Calculated properties

- BeCdSi2P4 (#82), Dy atom occupying a Cd lattice site (DyCd), in the growth regime where the defect forms most readily: r2SCAN with HSE06 band edges formation energy with Fermi level in mid gap 2.11 eV
- zircon-type HfSiO4, B–N defect pair (BSi–NO): HSE06 hybrid DFT (remark: B_Si–N_O(+4) has rearranged away from the named sites; N_O(+5) may not be converged; the host may rearrange around N_O(+5)) binding energy (positive if they attract) (Fermi level at the valence band's top) 2.90 eV
- Si2(CN2)N2 (#41), B atom occupying a C lattice site (BC): HSE06 hybrid DFT (remark: further charges may be stable) emission width at 300 K (electron capture at charge 0) 0.65 eV
- ordered In0.5Al0.5P (#122), native Al interstitial (Al(i)): r2SCAN with HSE06 band edges (remark: further charges may be stable) zero phonon line (electron capture at charge +3) 1.30 eV, relaxation energy (electron capture at charge +3) 0.08 eV, emission peak if radiative (electron capture at charge +3) 1.21 eV, emission width at 300 K (electron capture at charge +3) 0.15 eV
- Sr2Bi2O7 (#74), Sr-on-Bi antisite (SrBi), 4d (0.25, 0.25, 0.75), μi fixed by equilibrium with the decomposition products: r2SCAN with HSE06 band edges (remark: further charges may be stable) formation energy with Fermi level in mid gap 4.60 eV
- ZnBeGe2N4 (#82), Al atom occupying a Be lattice site (AlBe): HSE06 hybrid DFT transition level above valence band (+1/0) 3.79 eV, transition level below conduction band (+1/0) 0.04 eV
- Ba2Hf3O8 (#12), vacancy on the O sublattice (VO), 8j, frac. coords. 0.09 0.22 0.89: r2SCAN with HSE06 band edges unpaired electrons (charge +2) 0.00, unpaired electrons (charge +1) 1, unpaired electrons (charge 0) 0.00, unpaired electrons (charge -1) 1
- FeSeS (#31), (101) slab, terminated by Se over Fe, from the bulk band edges: HSE06 hybrid DFT electron affinity 3.59 eV
- CuGa2AsS2 (I-4m2), Co on Cu's site: r2SCAN with HSE06 band edges (remark: further charges may be stable) zero phonon line (hole capture at charge 0) 0.85 eV, relaxation energy (hole capture at charge 0) 0.20 eV, mean phonon energy (hole capture at charge 0) 23 meV, lower bound on the Huang Rhys factor (hole capture at charge 0) 9.0, classical barrier to nonradiative capture (hole capture at charge 0) 0.51 eV, emission peak if radiative (hole capture at charge 0) 0.65 eV
- molybdenite (MoS2) (#194), F–P defect pair (FS–PS): r2SCAN meta-GGA transition level above valence band (0/-1) 0.85 eV
- tetradymite-type Sb2Te2Se (#166), (0001) slab, terminated by Te over Sb, from the bulk band edges: HSE06 hybrid DFT ionization potential 4.73 eV
- Ag3BiO3 (I41), Bi on Ag's site, site 8b at 0.03 0.59 0.12: r2SCAN with HSE06 band edges (remark: further charges may be stable) transition level above valence band (+2/0) 1.74 eV, transition level below conduction band (+2/0) 0.88 eV, transition level above valence band (0/-1) 1.84 eV, transition level below conduction band (0/-1) 0.78 eV, transition level above valence band (-1/-2) 1.88 eV, transition level below conduction band (-1/-2) 0.74 eV
- Y4Hf3O12 (#2), native Hf interstitial (Hf(i)): DD-RSH-CAM transition level above valence band (+4/+2) 5.35 eV, transition level below conduction band (+4/+2) 2.02 eV, transition level above valence band (+2/+1) 5.82 eV, transition level below conduction band (+2/+1) 1.55 eV
- Sr2NiWO6 (I4/m), (001) surface, ending in half a plane of Sr2O2 over NiWO4: r2SCAN+U outer atoms move out from slab middle (O) 0.01 Å, outer atoms move out from slab middle (Sr) -0.37 Å
- WO(PO4) (#33), (010) slab, terminated by O2P over O: r2SCAN+U calculated gap at face 0.76 eV
- AgInSeS (#9), (11-1) slab, terminated by Ag over S, from the bulk band edges: HSE06 hybrid DFT electron affinity 4.80 eV
- alpha-Mg3Bi2, (10-11) slab, terminated by Mg over Bi: r2SCAN+rVV10 calculated gap at face 0.26 eV
- A15 V3Ir (Pm-3n), (110) surface, ending in half a plane of V over V and Ir: r2SCAN meta-GGA work function 4.12 eV
- YRhGe2 (#71), neutral vacancy on the Rh sublattice (VRh), rhodium-rich environment: r2SCAN meta-GGA unrelaxed formation energy 2.77 eV, change of net moment 0.0 μB
- ZnO (#186), (10-10) slab, terminated by ZnO over ZnO, from the bulk band edges: r2SCAN meta-GGA electron affinity 4.92 eV [experiment: ZnO (wurtzite, P63mc): electron affinity 4.35 eV]
- Nd4MgIr (#216), (100) slab, terminated by a half layer of Mg over 2 Ir: r2SCAN meta-GGA work function 3.34 eV
- BaAg2GeSe4 (#23), F atom occupying a Se lattice site (FSe), in the growth regime where the defect forms most readily: r2SCAN+rVV10 with HSE06 band edges formation energy with Fermi level in mid gap 1.57 eV
- ordered Mg0.75Zn0.25Te (#215), Te-on-Zn antisite (TeZn): HSE06 hybrid DFT (remark: further charges may be stable) transition level above valence band (+2/+1) 0.37 eV, transition level below conduction band (+2/+1) 2.45 eV, transition level above valence band (+1/0) 0.70 eV, transition level below conduction band (+1/0) 2.12 eV, transition level above valence band (0/-2) 1.90 eV, transition level below conduction band (0/-2) 0.92 eV
- Cd3Te2Se (#9), Te-on-Se antisite (TeSe), in the growth regime where the defect forms most readily: r2SCAN+rVV10 with HSE06 band edges formation energy with Fermi level in mid gap 0.04 eV
- CuGePS (#160), vacancy on the Ge sublattice (VGe): HSE06 hybrid DFT transition level above valence band (0/-1) 0.05 eV, transition level below conduction band (0/-1) 0.59 eV, transition level above valence band (-1/-2) 0.19 eV, transition level below conduction band (-1/-2) 0.45 eV
- B-Ta2O5 (C2/c), Er on Ta's site, in the growth that favours it most: r2SCAN with HSE06 band edges (remark: further charges may be stable) formation energy with Fermi level at valence band top (charge 0) 4.57 eV, formation energy with Fermi level at valence band top (charge -1) 5.41 eV, formation energy with Fermi level at valence band top (charge -2) 6.59 eV
- FeIr4 (#87), (110) slab, terminated by a half layer of Fe over Ir: r2SCAN meta-GGA moment within spheres of topmost atoms (Fe) 3.34 μB
- zinc-blende SiGe (F-43m), B on Si's site next to a vacancy of Si, an ordered alloy: r2SCAN meta-GGA (remark: B_Si–v_Si can rearrange into a lower defect) transition level above valence band (0/-1) 0.23 eV, transition level above valence band (-1/-2) 0.60 eV
- TlIn2Sn2Cl7 (C2/m): r2SCAN+rVV10 volume 32.2 Å³ per atom
- YbRu3B2 (#191): r2SCAN meta-GGA formation energy -0.42 eV per atom
- SrAuZn3 (I4mm), (001) surface, ending in half a plane of Zn over Sr: r2SCAN meta-GGA work function 3.53 eV
- Sn4As3 (#166): r2SCAN+rVV10 nearest neighbours (Sn–As) 2.76 Å